Formula; Case; Method; Remark; Segregation energy from the film's middle (negative if favorable) [eV per Ge]
isolated slab with 6 metal-atom layers built from bulk ferroelectric Pca21 Hf₀.₅Zr₀.₅O₂ in the (100) orientation; polar axis c, Hf and Zr in alternate planes, 1×2 cell, bare, doped with 1 Ge for Hf per 51 Å² cell, dopants in the second cation layer at the face with the lower vacuum level before doping; r²SCAN+rVV10; "this method missed its lab check; includes the doped film's leaving its phase with the dopants in the middle"; -0.025